compound  symmetry  case  functional  electron affinity [eV]
rhombohedral antimony telluride  R-3m  2D form, layer count 3  PBE+D3  4.29
WMoO4  -  sheet  HSE06@PBE  4.88